r2SCAN+rVV10 run on amorphous SiO2 with 4.1 OH per nm², loss peak (mostly the O-H stretch of hydrogen-bonded OH bonded to Si; the higher in wavenumber of 2 such) in the infrared difference spectrum (after less before, reacting groups only, field normal to the surface, 20 cm-1 line width) of the step O-H* + O-Hf(C5H5)(NMe2)2* → (O)2Hf(C5H5)(NMe2)* + HNMe2 (earlier: HfCp(NMe2)3 binds at O-H and loses NMe2 as HNMe2), 1.5 nm² cell (remark: not checked against measurements; one small patch, and a learned potential made the glass; the product may have lower forms) finished: IR intensity loss per cell (equivalent single line of the same peak height) = 37 km/mol
RPA+rSE@PBEsol//r2SCAN+rVV10 run on BCl3 adsorbed on Si0.5Ge0.5(100)-(2×1), with one H on each dimer atom, coverage 0.82 per nm², intact (remark: not checked against measurements; one random arrangement of the alloy) finished: energy of adsorption, negative when adsorption is favorable = -0.30 eV
scalar-relativistic MP2 run on strontium–bismuth neutral-atom pair in isolation, lowest electronic state found, relative to the separated-atom limit (remark: not checked against measurements; lacks spin-orbit coupling, which matters here) finished: interaction energy at a separation of 1.1 Å = 197.7 eV, interaction energy at a separation of 1.2 Å = 134.9 eV, interaction energy at a separation of 1.3 Å = 93.29 eV, interaction energy at a separation of 1.4 Å = 64.98 eV, interaction energy at a separation of 1.5 Å = 45.45 eV, interaction energy at a separation of 1.6 Å = 31.87 eV
scalar-relativistic r2SCAN run on antimony–rhenium neutral-atom pair in isolation, minimum-energy electronic state among those found finished: energy spacing of the two most stable electronic configurations identified at an interatomic distance of 2.2 Å = 0.12 eV, energy spacing of the two most stable electronic configurations identified at an interatomic distance of 2.4 Å = 0.06 eV
r2SCAN+rVV10 run on polar orthorhombic (Pca21) HfO2 with Lu on 3.12% of the cation sites and Nb on 3.12% of the cation sites, stress-free, one quasi-random Hf30LuNbO64 cell, single domain, axis 1 the long one and 3 along the polarization as counted from fluorite (remark: not checked against measurements) finished: piezoelectric charge coefficient (d33) = -2.0 pm/V, piezoelectric charge coefficient (d31) = -2.8 pm/V, piezoelectric charge coefficient (d32) = -1.9 pm/V, piezoelectric charge coefficient (d15) = -2.5 pm/V, piezoelectric charge coefficient (d24) = 6.8 pm/V, d33,f piezo coefficient of a clamped thin film (c-axis direction) = -3.48 pm/V
r²SCAN run on monoclinic HfO2, S substituting for O, at the O site with 3 Hf neighbors (average distance 2.08 Å), spin moment 0 μB in the +8 charge state and 1 μB in the +7 charge state (remark: it has rearranged away from the named sites; the same atoms are lower as another defect; one charge is never the lowest (negative U); an unsure charge correction; the host also self-traps holes; such energies were too low in their lab check) finished: vertical photoionization energy for hole emission from charge state +8 = 3.11 eV
optB88-vdW//rev-vdW-DF2 run on reaction Ir(acac)(CO)2* → Ir(acac)(CO)* + CO* on Ir(111), acac: acetylacetonate (remark: this method puts whole depositions too far uphill) finished: reaction energy with each species adsorbed separately = -0.08 eV
LC-ωPBE-D3(BJ)/SMD//B3LYP-D4 run on Si nitride Si-N scission by H3PO4 (Si(NH2)3-N(SiH3)2 cluster, aqueous phase), 3 added explicit waters, c(etchant) = 1 mol/L, along the associative path (remark: this method missed its lab check) finished: G(INT3, adduct) − G(separated reactants) at 25 °C = -37.2 kJ mol⁻¹, Gibbs energy of the fourth transition state relative to the separated reactants (Si-O forms and H transfer, 25 °C) = -20.1 kJ/mol, Gibbs free energy change from the separated reactants to the fourth intermediate (an adduct) at 25 °C = -112.0 kJ mol⁻¹, free energy ΔG of the fifth activated complex (2 hydrogen transfers) relative to the separate reactants at 25 °C = -46.4 kJ mol⁻¹, free energy of intermediate 5 (adduct) at 25 °C with respect to the separated reactants = -61.3 kJ mol⁻¹, Gibbs energy ΔG of transition state 6 (silicon–nitrogen bond cleavage) at 25 °C referenced to the reactants at infinite separation = -45.8 kJ mol⁻¹
HISS run on N on O's site in amorphous In-Ga-Zn oxide (In:Ga:Zn = 3:1:2), at an O site originally bonded to Zn at 1.93 Å, Zn at 1.94 Å, In at 2.05 Å (remark: a learned potential made the glass; not checked against measurements, and a related check on crystals missed; one site in one model) finished: reaction energy for filling the oxygen vacancy with ½N2 (charge state 0 → -1, Fermi level at the CBM, negative if favorable) = 0.52 eV, reaction energy for filling the oxygen vacancy with ½N2 (charge state +2 → -1, Fermi level at the CBM, negative if favorable) = -0.32 eV
binary-encounter-Bethe (BEB) theory on Hartree-Fock orbitals with an ωB97M-V threshold run on gaseous ScCl3, name: scandium trichloride (remark: not checked against measurements; Hartree-Fock's electronic state may differ from DFT's) finished: rate coefficient for ionization by electron impact (Maxwell–Boltzmann distribution, k_BT_e = 2 eV) = 1.7e-16 m³/s, rate coefficient for ionization by electron impact (Maxwell–Boltzmann distribution, k_BT_e = 3 eV) = 1.9e-15 m³/s, rate coefficient for ionization by electron impact (Maxwell–Boltzmann distribution, k_BT_e = 5 eV) = 1.5e-14 m³/s, rate coefficient for ionization by electron impact (Maxwell–Boltzmann distribution, k_BT_e = 10 eV) = 8.4e-14 m³/s
one-shot HSE06 on r2SCAN+rVV10 orbitals and geometries run on isolated slab with 6 metal-atom layers built from bulk P42/nmc Hf0.5Zr0.5O2 in the (001) orientation, 1 HCl adsorbed on each side of the slab per 26 Å² cell, Hf and Zr on alternating planes, indexed to a 3.6 × 3.6 × 5.2 Å bulk cell (remark: not checked against measurements; the film left that phase as it relaxed, and what it became depends on the search) finished: surface excess energy per unit area relative to the parent crystal and gaseous HCl at 0 K, averaged over both sides = 0.103 J/m², E_form from bulk monoclinic P21/c and free molecular HCl at 0 K = 153.1 meV per cation, ΔE per adsorbed HCl with respect to the clean film (negative when adsorption is favored) = -1.911 eV
RPBE//rev-vdW-DF2 run on elementary step CH2NH* → CH2N* + H* at the N/Ti-terminated (100) surface of TiN finished: forward activation barrier from the adsorbed reactant = 1.13 eV, apparent activation barrier, referenced to the gas-phase reactant = 0.66 eV
HSE run on diamond cubic Si in Fd-3m, No. 227, substitutional Ti impurity, charge -1, spin 1/2, about D2d symmetry, nucleus: Si with 4 Si at 2.33 to 2.36 Å, 3.89 Å from the atom with the most spin, mean of 8 alike (remark: sensitive to the k-mesh) finished: Voronoi spin population of the atom = 0.006 electrons, integrated s spin density inside the atomic PAW sphere = 0.002 electrons, local p-channel spin population (PAW-sphere projection) = 0.002 electrons
RPBE ΔSCF on r2SCAN+rVV10 geometries run on O-precovered Ru(0001) (0.25 ML, hcp sites, 2×2), C atom (in C2H6N; bonded to 3 H and N; C-N 1.46 Å) of the adsorbed product of the step Ti(NMe2)4 → Ti(NMe2)3* + NMe2*, at a coverage of 0.99/nm² (remark: its lab check passed, but had no case like this; the product may have lower forms) finished: C 1s core-electron binding energy (CEBE) from EF on a scale anchored to one measured line = 285.47 eV
LDA + Kubo-Greenwood on PBEsol geometries run on Ta2N in P-3m1, No. 164, random distribution of H on the N sublattice, 9% of N sites, equivalent to 3.0 per 100 total lattice sites, no thermal vibrations, isotropic average (remark: not checked against measurements) finished: ρ_res = 38.7 uOhm cm, ratio of residual resistivity ρ0 to defect content = 13 μΩ cm per % of sites
r²SCAN run on amorphous indium zinc oxide with an atomic In:Zn ratio of 2:1, O atom (neighbours Zn at 1.96 Å (which has 4 O), In at 2.12 Å (4 O), In at 2.19 Å (6 O), In at 2.56 Å (6 O); 2.78 Å from the defect) at an O vacancy holding one H (charge +1; as H on metal; the missing O was bonded to 3 In; nearest metals In at 1.8 Å, In at 2.1 Å, In at 3.5 Å, In at 3.6 Å and In at 3.6 Å) (remark: not checked against measurements; a learned potential made the glass; includes a lasting rearrangement of the glass; without the cell's charged background, about 0.2 eV higher per unit of positive charge; with the core hole its sign may differ) finished: initial-state O 1s core-level binding energy shift relative to the O average in the defect-free film = 0.12 eV, defect-induced initial-state shift in the O 1s binding energy of the same atom = 0.33 eV
r2SCAN-D4//ωB97X-D3(BJ) run on the gas-phase silylation Rh(C2H4)2(acac) + Si2H6 → Rh(C2H4)2(SiH3) + SiH3OC(CH3)(CHC(CH3)(O)), acac: acetylacetonate (remark: not checked against measurements) finished: enthalpy change of the reaction at 298 K = 37.2 kJ mol⁻¹
r2SCAN + spin-orbit coupling run on YMo6Se8 in R-3, No. 148, r2SCAN lattice parameters and atomic positions finished: (ρ₀λ)_a, constant mean free path = 121 ×10⁻¹⁶ Ω m², product of bulk resistivity and electron mean free path for current along c, with constant mean free path = 25.4 ×10⁻¹⁶ Ω m², ρ·λ (constant-MFP model, with ρ taken as 3/Tr σ) = 53.6 ×10⁻¹⁶ Ω m²
r²SCAN run on C54-TiSi2, N at an interstitial site, ground-state configuration along the migration path (remark: a rival form or path lies close; not checked against measurements) finished: relaxation volume = 8.5 Å³
rev-vdW-DF2 run on CH3C(C)N(ads) on NiAl(110) with Al/Ni termination finished: d(C–N) in the adsorbate = 1.39 angstrom
r2SCAN+rVV10 run on one Co atom on free-standing monolayer 1H-MoSe2 with a vacancy of one Mo and all its six Se neighbours, where it lands, in a periodic sheet of 74 atoms finished: energy of the highest occupied state referenced to the atom-side vacuum level = -5.26 eV, energy of the lowest unoccupied state referenced to the atom-side vacuum level = -4.88 eV
LC-ωPBE-D3(BJ)/SMD//B3LYP-D4 run on Ge–H oxidation in GeH(SiH3)F–H (SiGe model cluster) by HO2⁻(aq), stepwise oxidation mechanism, 3 additional explicit waters, etchant concentration 1 mol/L (remark: this method missed its lab check; ωB97M-V's barriers for Ge and SiGe are far above those from measured etch rates) finished: Gibbs free energy barrier at 25 °C (largest rise from the reactants or any preceding minimum) = 146.3 kJ mol⁻¹, base-10 logarithm of the per-bond Eyring rate in s⁻¹ at 25 °C and an etchant concentration of 1 mol L⁻¹ = -12.8
one-shot HSE06 on r2SCAN+rVV10 orbitals and geometries run on unsupported (100) nanosheet of 6 cation layers taken from the θ polymorph of Al2O3 (C2/m), indices defined for lattice constants 11.8, 2.9, 5.6 Å, nothing adsorbed (remark: this method missed its lab check; the k-mesh can miss a band edge) finished: ionisation energy from the bulk band edge (mean of both faces) = 7.88 eV
RPBE run on coincidence interface of B20 CoSi(001) with Ru(0001), 5:15 surface cells in registry, relative rotation 11.6°, ruthenium strained by 2.5% and -1.4% (remark: not checked against measurements; an idealized interface; the interface was relaxed in a higher electronic state; its electronic or magnetic state is unsure) finished: cleavage energy within the CoSi, with the interfacial CoSi layer remaining attached = 2.93 J/m²